DFT results

According to DFT (r2SCAN), Hf3 N8 Sc3 W1 (space group R-3m) has an enthalpy of formation of -1.83 eV atom⁻¹.